First-principles data

[transition-state theory on r2SCAN+rVV10] clean rutile SnO2(110) surface, etch step Br2(g) → Br (on 1 O) + Br (on 1 Sn) (Br2 breaking its Br-Br bond), supercell cross-section 1.29 nm² (remark: not checked against measurements; may be too low, as electrons may enter the slab's coarsely sampled conduction band; sensitive to the slab's thickness): log10 of the rate constant of crossing the barrier in s⁻¹ (from the adsorbed state, 25 °C) = 7.1, log10 of the rate constant of crossing the barrier in s⁻¹ (from the adsorbed state, 250 °C) = 9.3, log10 of the rate constant of crossing the barrier in s⁻¹ (from the adsorbed state, 600 °C) = 10.5
[optB86b-vdW on r2SCAN geometries] molybdenum monophosphide (MoP) (P-6m2, No. 187), Nb diffusion by exchange with a vacancy, occupying the Mo lattice site, associated with a missing Mo atom (remark: not checked against measurements; a structure wasn't relaxed in its final electronic state; activation energies built on it missed their lab check): migration barrier (within the (001) plane) = 4.03 eV, upper bound on the migration barrier (in all three dimensions) = 5.47 eV, top of the highest hop in which the guest moves (above the lowest guest-vacancy pair) = 3.83 eV
[r2SCAN meta-GGA] Co diffusion along the Σ11 (332)[1-10] symmetric tilt grain boundary in fcc Cu (remark: this method missed its lab check): migration barrier of the pair of substitutional Co and a vacancy on Cu sites (along [1-10]) = 0.76 eV, migration barrier of the pair of substitutional Co and a vacancy on Cu sites (along [11-3]) = 0.99 eV, migration barrier of the Co interstitial or interstitialcy (along [1-10]) = 0.60 eV, migration barrier of the Co interstitial or interstitialcy (along [11-3]) = 1.41 eV
[r2SCAN meta-GGA] amorphous In-Ga-Zn-O (In:Ga:Zn = 10:1:1), O atom (bonded to 2 In, 1 Ga and 1 Zn; 3.93 Å from the defect) at interstitial H (charge +1; as a hydroxyl; nearest metals In at 2.6 Å, In at 2.6 Å, Zn at 2.7 Å, In at 2.8 Å and In at 3.3 Å) (remark: not checked against measurements; a learned potential made the glass; without the cell's charged background, about 0.2 eV higher per unit of positive charge; with the core hole its sign may differ): initial-state O 1s binding-energy shift (relative to its element's mean in the defect-free film) = -0.21 eV, initial-state O 1s binding-energy shift (relative to the same atom without the defect) = 0.06 eV
[DFT (PBEsol)] N-doped Pca2₁ HfO2 with N substituting on 3.12% of the anion sublattice and compensating O vacancies on 1.56% of O sites, Hf32O61N2 cell, film with (001) orientation at -2% equibiaxial strain (remark: not checked against measurements): lattice constant a = 5.120 Å, lattice constant b = 4.919 Å, lattice constant c = 5.129 Å
[r2SCAN meta-GGA] Lu-doped InGaZnO4 (R3m, 11.1% of Zn sites substituted, 1.4×10²¹ cm⁻³), Ga and Zn in separate layers, periodic neutral dopants, undoped r2SCAN lattice, site symmetry m (remark: not checked against measurements; the cell's shape limits the site symmetry): mean nearest-neighbor distance of Lu = 2.078 Å, shortest nearest-neighbor distance of Lu = 2.073 Å, longest nearest-neighbor distance of Lu = 2.080 Å, displacement of Lu from the lattice site = 0.04 Å, mean nearest-neighbor distance of the replaced atom in the undoped host = 1.987 Å
[G0W0@ωB97X-D3(BJ)//ωB97X-D3(BJ)] gaseous ZrF3, name: zirconium trifluoride (remark: not checked against measurements): binding energy of occupied level 1 (counted from the highest, with levels of like energy grouped) = 8.0 eV, binding energy of occupied level 2 (counted from the highest, with levels of like energy grouped) = 14.9 eV, binding energy of occupied level 3 (counted from the highest, with levels of like energy grouped) = 15.4 eV, binding energy of occupied level 4 (counted from the highest, with levels of like energy grouped) = 16.0 eV, binding energy of occupied level 5 (counted from the highest, with levels of like energy grouped) = 34.7 eV, binding energy of occupied level 6 (counted from the highest, with levels of like energy grouped) = 36.2 eV
[r2SCAN+rVV10] hydrogenated amorphous silicon, with 10% H (modelled as H12Si108), reaction Si-Si + H2S → Si-SH + H-Si of one molecule with one Si-Si bond, at one 2.39 Å bond picked for a low transition state, with the attacked Si bonded to 4 Si, and the leaving Si to 4 Si at angles of 94°, 120° and 124° to the bond (remark: barely checked against measurements; a learned potential made the glass; other bonds change too; probably about 0.2 eV too low, to judge by coupled cluster on molecules): activation barrier (from the molecule's lowest state beside the bond) = 0.79 eV
[HSE06 hybrid DFT] interstitial H near the interface of Si3N4 on Si(111), 4.1 Å into the Si from interface 2, bonded to 2 Si at charge +1, bonded to 1 Si at charge -1 (remark: one site in one model): net spin moment (charge state +1) = 0.00 μB, length of the H atom's shortest bond, to Si (charge state +1) = 1.621 Å, intrinsic atomic orbital (IAO) charge of the H atom (charge state +1) = -0.13 e
[PBEsol ΔSCF on r2SCAN+rVV10 geometries] clean Ta(110), Cl atom (bonded to 3 Ta of the surface) of reacted TaCl5 (split into Cl3Ta (on Ta) and 2 × Cl (on Ta)), adsorbate coverage of 0.81 per nm² (remark: not checked against measurements; other products may be lower): core-level Cl 2p3/2 binding-energy shift (relative to Cl bonded to Ta in gaseous TaCl5, a mean over 5 such atoms, after adding the adsorbate-free surface's work function) = -1.35 eV
[harmonic transition-state theory on RPBE//rev-vdW-DF2] the reaction Ir(MeCp)(cod)* → Ir(MeCp)* + cod* on Ir(111) precovered with 0.6 (MeCp) per nm², 1.61 nm² cell, cod: 1,5-cyclooctadiene (remark: DFT didn't follow the whole path; may be too fast, as any rise to the separated fragments isn't counted): log10 of the reaction probability per collision from the gas (300 °C, if the layer doesn't block it) = -30.4
[PBEsol + non-self-consistent spin-orbit coupling on rescaled r2SCAN geometries] diplatinum silicide (Pt2Si) (I4/mmm, No. 139), freestanding 1.83 nm (112) film, 9-layer slab at 300 K, current in the [1-10] direction (remark: not checked against measurements): ballistic conductance per width = 7.52 G₀/nm, ballistic conductance per cross-sectional area = 0.319 ×10¹⁵ S/m², ratio to the bulk's ballistic conductance per area = 0.619, ratio to the bulk's conductivity (at the same constant relaxation time) = 0.329
[binary-encounter-Bethe (BEB) theory on G0W0 levels//ωB97X-D3(BJ)] gaseous ReH, name: rhenium monohydride (remark: not checked against measurements): total electron-impact ionization cross section at 50 eV = 7.79 Å², total electron-impact ionization cross section at 70 eV = 7.71 Å², total electron-impact ionization cross section at 100 eV = 7.18 Å², total electron-impact ionization cross section at 200 eV = 5.45 Å², total electron-impact ionization cross section at 500 eV = 3.12 Å², total electron-impact ionization cross section at 1000 eV = 1.87 Å²
[HSE06 on r2SCAN geometries] amorphous Ga2O3, O atom (of a hydroxyl; neighbours Ga at 1.91 Å (which has 5 O), Ga at 1.98 Å (6 O); H at 0.968 Å; 0.97 Å from the defect) at interstitial H (charge -1; as a hydroxyl; nearest metals Ga at 2.4 Å, Ga at 2.6 Å, Ga at 2.8 Å, Ga at 2.8 Å and Ga at 2.9 Å) (remark: such values missed their lab check; a learned potential made the glass; metals trap two of the electrons): quadrupole coupling C_Q of ¹⁷O = -7.13 MHz, field-gradient asymmetry η = 0.57
[CCSD(T)//ωB97X-D3(BJ)] gaseous CuCp(N2), name: (cyclopentadienyl)(dinitrogen)copper (remark: not checked against measurements; the ion is at best metastable): adiabatic electron affinity = -0.39 eV, anion vertical detachment energy = 0.57 eV
[r2SCAN meta-GGA] elemental ruthenium (Ru) (Fm-3m, No. 225), stretched along [110], otherwise unconstrained: Young's modulus (at small strain) = 509 GPa
[r2SCAN meta-GGA] carbon (C) (Fd-3m, No. 227), In substituting for C at an intrinsic stacking fault (ISF) on (111), q = 0, impurity together with the carrier it contributes, as at high dopant concentration: magnetic moment of In (on the site nearest the fault plane) = 0.11 μB, magnetic moment of In (far from the fault) = 0.12 μB
[PBE0-D3(BJ)//ωB97X-D3(BJ)] intermediate of the gas-phase addition Mo((CH3)3CN)2Cl2 + BH3 → MoH(BH2NC(CH3)3)((CH3)3CN)Cl2, singlet spin state, old bonds retained alongside the new (remark: not checked against measurements): enthalpy at 298 K relative to the separated reactants = -137.5 kJ/mol
[PBEsol ΔSCF on r2SCAN+rVV10 geometries] clean Pd(111), Cl atom (in ClSi; bonded to Si) of reacted Si2Cl6 (split into Cl3Si (on Pd), 2 × Cl (on Pd) and ClSi (on Pd)), adsorbate coverage of 0.95 per nm² (remark: not checked against measurements; other products may be lower): core-level Cl 2p3/2 binding-energy shift (relative to Cl bonded to Si in gaseous Si2Cl6, after adding the adsorbate-free surface's work function) = -1.95 eV
[r2SCAN meta-GGA] ordered Mg0.25Zn0.75Se (P-43m, No. 215), point defect P_i, alloy with ordered site occupancies: distance from the P atom to its nearest neighbour, Zn (charge +1) = 2.25 Å, distance from the P atom to its nearest neighbour, Se (charge 0) = 2.18 Å, distance from the P atom to its nearest neighbour, Zn (charge -1) = 2.27 Å
[HSE06 hybrid DFT] an O vacancy with Mg in place of Hf beside it near the interface of amorphous HfO2 on amorphous SiO2, 1.2 Å into the amorphous HfO2 from interface 1 (remark: one site in one model; one charge is only metastable; the glass itself may hold the carrier; a nearby site is lower; a lower state of another sort isn't counted; this method missed its lab check): transition level above valence band of amorphous HfO2 (+1/0) = -0.11 eV
[collision-limit rate theory on PW6B95-D3(BJ)//ωB97X-D3(BJ)] Hf(NH2)F3 + NH3 → Hf(NH2)2F2 + HF (gas-phase protonolysis) (remark: the same calculation in ωB97M-V missed its lab check on rates; no saddle was found, and the real rate may be far lower): log10 of an upper bound on the rate constant in cm³ molecule⁻¹ s⁻¹ (100 °C, high-pressure limit) = -25.2, log10 of an upper bound on the rate constant in cm³ molecule⁻¹ s⁻¹ (200 °C, high-pressure limit) = -21.8, log10 of an upper bound on the rate constant in cm³ molecule⁻¹ s⁻¹ (300 °C, high-pressure limit) = -19.5, log10 of an upper bound on the rate constant in cm³ molecule⁻¹ s⁻¹ (400 °C, high-pressure limit) = -17.9
[r2SCAN+rVV10 + transition-state theory with a kT/h prefactor] near-interface Si dangling bond backed by three Si, SiO2 on Si(001), 0.7 Å into the Si from interface 2, total charge 0, reaction: Si-H + H2O → Si-OH + H2 (remark: one path at one site in one model; not checked against measurements): log10 of the zero-point-corrected forward rate per second (at 125 °C) = -6.0, log10 of the zero-point-corrected forward rate per second (at 400 °C) = 1.9, log10 of the zero-point-corrected reverse rate per second (at 125 °C) = -10.3, log10 of the zero-point-corrected reverse rate per second (at 400 °C) = -0.6
[r2SCAN meta-GGA] boron nitride (BN) (F-43m, No. 216), point defect Sb_i, in the lowest-lying minimum on its diffusion path (remark: a rival form or path lies close; not checked against measurements): lowest principal value of the elastic dipole (positive if it expands the crystal) (charge -1, Fermi level at the valence band top) = 48.0 eV, middle principal value of the elastic dipole (positive if it expands the crystal) (charge -1, Fermi level at the valence band top) = 68.3 eV, highest principal value of the elastic dipole (positive if it expands the crystal) (charge -1, Fermi level at the valence band top) = 101.5 eV
[r2SCAN-D4//ωB97X-D3(BJ)] the gas-phase oxidative addition IrCl(CO)2 + CH4 → IrH(CH3)Cl(CO)2 (remark: the same calculation in ωB97M-V missed its lab check on activation energies): activation enthalpy at 298 K (from separated reactants, singlet path) = 33.4 kJ/mol
[r2SCAN meta-GGA] carborundum (SiC) (F-43m, No. 216), interstitial carbon at the 90° Shockley partial with an silicon core, Burgers vector 1/6⟨112⟩, line along ⟨110⟩, glide plane (111), core structure: glide set, with the double-period reconstruction, one defect per 12.3 Å of line (remark: this method missed its lab check in Si): binding energy to the dislocation (positive if they attract, charge +1) = 3.89 eV, binding energy to the dislocation (positive if they attract, charge +2) = 3.67 eV, binding energy to the dislocation (positive if they attract, charge 0) = 4.10 eV
[PBE0-D3(BJ)//ωB97X-D3(BJ)] Ta(CH3O)(CH3)3Cl + CH3OH → Ta(CH3O)2(CH3)3 + HCl (gas-phase protonolysis) (remark: the same calculation in ωB97M-V missed its lab check on activation energies): activation enthalpy at 298 K (from separated reactants, singlet path) = 11.3 kJ/mol
[a collision-limit estimate on CCSD(T)//PBE0-D3(BJ)] gas-phase reaction Mo(MeCp)(CO)2(NO) → Mo(CO)2(NO) + MeCp (remark: not checked against measurements; a large T1 diagnostic; the program warned about an electronic state): log10 of an upper bound on the high-pressure rate constant in s⁻¹ (200 °C) = -35.7, log10 of an upper bound on the high-pressure rate constant in s⁻¹ (300 °C) = -25.8, log10 of an upper bound on the high-pressure rate constant in s⁻¹ (400 °C) = -18.8
[r2SCAN on r2SCAN+rVV10 geometries] (0001)-cut slab of B4 (wurtzite, P63mc) GaN with 10 cationic layers and vacuum on both sides, 2×2 surface unit cell (35 Å²) with 3 each of OH⁻ and H⁺ adsorbed on the positive and negative sides, respectively (remark: not checked against measurements; sensitive to the arrangement of H): vacuum level at the polarization's positive face minus that at its negative face = 1.25 eV
[r2SCAN+rVV10//rev-vdW-DF2] elementary step CH3CHCH* + * → CH3CCH* + H* on Rh(100) (remark: not checked against measurements): reaction energy (each species adsorbed separately) = -0.79 eV
[RPBE + harmonic transition-state theory on rescaled rev-vdW-DF2 geometries and vibrations] inward migration of oxygen at the Al/Co-terminated (110) surface of CoAl, most weakly bound O adatom at a coverage of 4.4 atoms/nm² (3 per cell), the rest remaining adsorbed, from its most stable surface site to its most stable subsurface site within 2.15 Å of the surface (remark: not checked against measurements; a lower route may have been missed; the saddle leads to a state with another adatom moved): log10 of the rate constant in s⁻¹ (200 °C) = -12.1, log10 of the rate constant in s⁻¹ (300 °C) = -7.7, log10 of the rate constant in s⁻¹ (400 °C) = -4.6
[r2SCAN on r2SCAN+rVV10 geometries] pristine α-Al2O3(0001), surface Al atom (bonded to 3 O, and to Se of the adsorbate; 0.3 Å above the adsorbate-free surface's top heavy atom) beside intact adsorbed H2Se, adsorbate coverage of 0.73 per nm² (remark: at best metastable, as a reacted form is lower): Bader charge of Al (ground state) = 2.44 e, Bader charge of Al (with the core hole, counting its charge) = 2.76 e